{"compound": "Mn2ZrB2", "space_group": "I4/mmm, no. 139", "method": "DFT-PBEsol", "formation enthalpy [eV atom⁻¹]": -0.62}
{"compound": "AgK2Sb", "space_group": "Cmcm, no. 63", "system": "Sb-site Se, 25% Se doping", "method": "r²SCAN+D3(BJ)", "calculated largest energy gap near the Fermi level [eV]": 1.339, "calculated gap between the highest occupied and lowest unoccupied levels [eV]": 0.000}
{"compound": "NiHf2GeSi", "space_group": "C2/m, no. 12", "system": "(010) facet, 7.7 Å thick", "method": "PET-OMat-S (machine-learned potential)", "E_surf [J m⁻²]": 2.07}
{"compound": "BiScCa2O6", "space_group": "P21/c, no. 14", "method": "DFT-PBEsol", "minimum optical phonon frequency ω_min at the Γ point (imaginary modes negative) [cm⁻¹]": 81.00}
{"compound": "RuWO5", "space_group": "Pmma", "system": "(100) surface, 3.8 Å film", "method": "mBEEF", "remark": "doubtful: it includes the strain energy of another functional's geometry", "E_surf [J m⁻²]": 0.62}
{"compound": "Fe2VS4", "space_group": "Cm, no. 8", "method": "DFT-r2SCAN", "calculated energy gap [eV]": 0.00}
{"compound": "Sn2Au2Sb", "space_group": "Cmc21, no. 36", "system": "Sn-site Si (next to 3 Au and 1 Sb), sublattice concentration 1/12", "method": "DFT (LDA)", "average DOS within approximately ±0.4 eV of the Fermi level [states/eV per atom]": 0.401}
{"compound": "AsNbO4", "space_group": "P-1", "method": "DD-r²SCANH", "calculated largest energy gap near the Fermi level [eV]": 4.478, "calculated gap between the highest occupied and lowest unoccupied levels [eV]": 4.478}
{"compound": "Cu3SbS4", "space_group": "P-43m, no. 215", "method": "BEEF-vdW", "average DOS within approximately ±0.4 eV of the Fermi level [states/eV per atom]": 0.360}
{"compound": "Al2Mo5Ti", "space_group": "P-4m2, no. 115", "method": "vdW-DF3-opt2", "remark": "doubtful: it includes the strain energy of another functional's geometry", "formation enthalpy [eV atom⁻¹]": -0.26}
{"compound": "TaBiO4", "space_group": "P-1, no. 2", "system": "Bi-site Nb (site 1 of 2), sublattice concentration 1/4", "method": "DFT-PBEsol", "remark": "doubtful: differences from other cells or methods may come from unequal k-meshes, smearings or other settings", "largest single-site spin moment (m_max) [μ_B]": 0.761}
{"compound": "SnZn2Zr5", "space_group": "Fmmm, no. 69", "system": "neutral Zr vacancy (11-fold site), calculated in a cell of 32 atoms", "method": "DFT-HSE06", "average DOS within approximately ±0.4 eV of the Fermi level [states/eV per atom]": 0.940}